formula  system  functional  distance from Al to its nearest bonded O neighbour [Å]  distance from Al to its farthest bonded O neighbor [Å]  interatomic distance of the Al-N bond (substrate to adsorbate) [Å]
bare α-Al2O3(0001)  surface Al atom (bonded to 3 O, and to N of the adsorbate; 0.3 Å above the adsorbate-free surface's top heavy atom) beside intact adsorbed N2H4, coverage 0.73 per nm²  r²SCAN+rVV10  1.71  1.72  1.96